Calculated properties

| formula | space group | case | method | ionisation energy [eV] |
|---|---|---|---|---|
| FeMg₂BaH₈ | P3̄m1 | (101̄0) surface plane, 7.8 Å film | LDA | 4.05 |
| CuBO₂ | I4̄2d | (110) surface plane, 9.1 Å film | HISS | 6.61 |
| GaCsCl₃ | P1̄ | (010) surface plane, 6.6 Å film | HISS+SOC | 6.89 |
| CaBi2S4 | R-3m | sheet, 2 layers | r2SCAN | 6.47 |
| HgAsP | R3m | (112̄0) surface plane, 5.2 Å film | HISS+SOC | 4.96 |
| AlCoCl₆ | C2 | nanosheet, 3 layers | r2SCAN+rVV10 | 7.47 |
| IrAsTe | P2₁/c | (100) surface plane, 12.4 Å film | LDA | 4.96 |
| LiCs₂Sb | Cmcm | (010) surface plane, 17.5 Å film | rev-vdW-DF2 | 2.44 |